Computed values

Formula  Symmetry  Case  Theory  Remark  Surface energy [J/m²]
Mg2ZnS3  #9  (33-1)-oriented surface  r2SCAN  -  0.63
half-Heusler ZrCoSb  -  (331)-oriented surface, spin-restricted  r2SCAN  may be polar  1.99